{"formula": "orthorhombic SiP₂", "sg": "Pnma", "case": "2D sheet, 3 layers", "xc": "LDA", "electron affinity [eV]": 4.6}
{"formula": "SrPdIn3Ga", "sg": "Cm", "xc": "r²SCAN", "density of states within about 0.4 eV of the Fermi energy [states/eV per atom]": 0.363, "isotropic shear modulus μ (Hill approximation) [GPa]": 27.46, "VRH-averaged elastic modulus E [GPa]": 71.08, "energy relative to the composition-weighted average of SrPdIn₄ and SrPdGa₄ in their Cmcm forms [meV per atom]": 7.250, "ν (Hill average)": 0.294, "longitudinal sound velocity v_l (polycrystalline) [km s⁻¹]": 3.622}
{"formula": "FeMoO₄Cl", "sg": "P4/nmm", "xc": "PBEsol+SOC", "remark": "not the ground state", "maximum site-projected spin moment [μB]": 3.876, "maximum absolute local orbital moment [μB]": 0.011}
{"formula": "La₄Sn₃", "sg": "I4̄3d", "case": "neutral lanthanum vacancy, 28-atom cell", "xc": "HSE06", "density of states within about 0.4 eV of the Fermi energy [states/eV per atom]": 0.534}
{"formula": "Mg₄Zn₄S₇Se", "sg": "Pm", "case": "neutral sulfur vacancy (site 2 of 7), 32-atom cell, from the pure elements", "xc": "HSE06", "formation energy E_f [eV]": 4.1}
{"formula": "CoNiInSb", "sg": "P2₁", "case": "(100) slab, 9.7 Å film", "xc": "PBEsol", "surface energy per unit area [J m⁻²]": 0.8}
{"formula": "NaAl₁₁N₁₂", "sg": "P1", "case": "close pair", "xc": "PBEsol", "remark": "doubtful: the cell isn't fully relaxed", "total spin magnetic moment of the cell [μB]": 4, "maximum site-projected spin moment [μB]": 0.707, "pair interaction energy (negative = attractive) [eV]": -0.322}
{"formula": "Nb3Mo2", "sg": "I4/mmm", "case": "neutral Mo vacancy, 25-atom cell", "xc": "LDA", "density of states within about 0.4 eV of the Fermi energy [states/eV per atom]": 0.878}
{"formula": "TiMoNi2Al4", "sg": "Pmm2", "case": "neutral Ni-on-Al antisite (next to 6 Al, 4 Mo and 2 Ni), 32-atom cell, from the pure elements", "xc": "PBEsol", "formation energy E_f [eV]": 0.4}
{"formula": "Mg₂Ti₄CN", "sg": "P3̄m1", "xc": "PBEsol", "density of states within about 0.4 eV of the Fermi energy [states/eV per atom]": 0.710}
{"formula": "Mn2AuC", "sg": "R-3m", "xc": "OFR2", "density of states within about 0.4 eV of the Fermi energy [states/eV per atom]": 0.471, "spin polarization near E_F [%]": -40.86, "maximum site-projected spin moment [μB]": 2.800}
{"formula": "HfTa₃V₈", "sg": "P3m1", "case": "neutral vanadium antisite on the tantalum site (next to 1 Hf, 3 Ta and 12 V), 36-atom cell", "xc": "r²SCAN", "density of states within about 0.4 eV of the Fermi energy [states/eV per atom]": 1.231}
{"formula": "Nb₁₄WZn", "sg": "P4/mmm", "case": "neutral hydrogen interstitial defect, 32-atom cell", "xc": "HSE06", "density of states within about 0.4 eV of the Fermi energy [states/eV per atom]": 0.816}
{"formula": "Ti4Rh5Al", "sg": "P4/mmm", "case": "(110) surface, 8.2 Å film", "xc": "HSE06", "remark": "doubtful: it includes the strain energy of another functional's geometry", "surface energy per unit area [J m⁻²]": 2.1}
{"formula": "InSbTe3", "sg": "P2/m", "xc": "rev-vdW-DF2", "density of states within about 0.2 eV of the Fermi energy [states/eV per atom]": 0.330}
{"formula": "TaW₃Mo₂", "sg": "P4/mmm", "case": "substitutional iron on the tungsten site (next to 4 Mo and 4 W), 1 in 12", "xc": "r2SCAN+rVV10", "density of states within about 0.4 eV of the Fermi energy [states/eV per atom]": 0.479, "spin polarization near E_F [%]": 10.35, "total spin magnetic moment of the cell [μB]": 2.254, "maximum site-projected spin moment [μB]": 2.649}
{"formula": "Nb4SnSe8", "sg": "F-43m", "case": "(001) surface, 10.5 Å film", "xc": "r²SCAN", "surface energy per unit area [J m⁻²]": 0.2}
{"formula": "Nb₅Pt", "sg": "P1̄", "xc": "r²SCAN", "density of states within about 0.4 eV of the Fermi energy [states/eV per atom]": 0.773, "isotropic shear modulus μ (Hill approximation) [GPa]": 61.92, "VRH-averaged elastic modulus E [GPa]": 168.3, "ν (Hill average)": 0.359, "longitudinal sound velocity v_l (polycrystalline) [km s⁻¹]": 5.199, "v_t (polycrystal) [km s⁻¹]": 2.437}
{"formula": "Y₆In₂C", "sg": "Fm3̄m", "xc": "MS1", "density of states within about 0.4 eV of the Fermi energy [states/eV per atom]": 0.673}
{"formula": "CaMnSb₂", "sg": "P4/nmm", "case": "(100) slab, 10.7 Å film", "xc": "HSE06", "remark": "not the ground state", "total magnetic moment per atom [μ_B/atom]": 1.1}
{"formula": "CuInSSe", "sg": "I2₁2₁2₁", "case": "substitutional zinc on the copper site, 1 in 8", "xc": "HSE06", "substitution energy E_sub [eV]": 0.5}
{"formula": "Ga₅Al₃As₆Sb₂", "sg": "Pm", "case": "substitutional tellurium on the antimony site (next to 1 Al and 3 Ga), 1 in 4", "xc": "LDA", "remark": "doubtful: it includes the strain energy of another functional's geometry", "substitution energy E_sub [eV]": 0.3}
{"formula": "TaMo2", "sg": "P4/mmm", "case": "(110) surface, 9.0 Å film", "xc": "LDA", "remark": "doubtful", "density of states within about 0.2 eV of the Fermi energy [states/eV per atom]": 0.790}
{"formula": "SiS₂", "sg": "P2₁/c", "case": "substitutional iodine on the sulfur site (site 2 of 2), 1 in 24", "xc": "rVV10", "total spin magnetic moment of the cell [μB]": 1, "maximum site-projected spin moment [μB]": 0.231}
{"formula": "MgYPd₄Sn₂", "sg": "R3̄m", "case": "(112̄0) slab, 9.2 Å film", "xc": "HSE06", "vacuum work function [eV]": 3.9}
{"formula": "Ti₂MoAl", "sg": "P4/mmm", "case": "(110) slab, 9.1 Å film", "xc": "r²SCAN", "vacuum work function [eV]": 4.6}
{"formula": "CaNi₄Si₆", "sg": "I4̄2m", "case": "(001) slab, 12.6 Å film", "xc": "LDA", "calculated energy gap [eV]": 0.0}
{"formula": "L12 Ni₃Fe", "sg": "Pm3̄m", "case": "substitutional silicon on the nickel site, 1 in 24", "xc": "r²SCAN", "substitution energy E_sub [eV]": -0.5}
{"formula": "HfZrTiTe₆", "sg": "P3m1", "case": "neutral tellurium vacancy (site 1 of 6), 36-atom cell, from the pure elements", "xc": "rVV10", "formation energy E_f [eV]": 2.9}
{"formula": "TaRh₂Al", "sg": "P4/mmm", "case": "(110) slab, 6.1 Å film", "xc": "PET-OMAD-S (machine-learned potential)", "surface energy per unit area [J m⁻²]": 2.4}
{"formula": "MoSn₅", "sg": "I4/mcm", "case": "(100) slab, 10.7 Å film", "xc": "r²SCAN", "surface energy per unit area [J m⁻²]": 0.7}
{"formula": "EuZnIn", "sg": "Imm2", "xc": "PBEsol", "crystallographic density D_x [g/cc]": 7.722, "average nearest-neighbor distance ⟨d_NN⟩ [angstrom]": 2.903, "length of lattice vector a [angstrom]": 4.742, "unit-cell edge length b [angstrom]": 7.497, "lattice parameter c [angstrom]": 8.037, "mean In–neighbor distance (10 nearest neighbors) [angstrom]": 3.125}